Simulation summary

formula  functional  r(C–C) within the adsorbate [angstrom]
cyclo[CH2CH2CH2CH2CH2CH2] adsorbed on N/Ti-terminated TiN(100)  rev-vdW-DF2  1.53
Al(C₂H₅)Br on Al/Sc-terminated Al₃Sc(111)  rev-vdW-DF2  1.54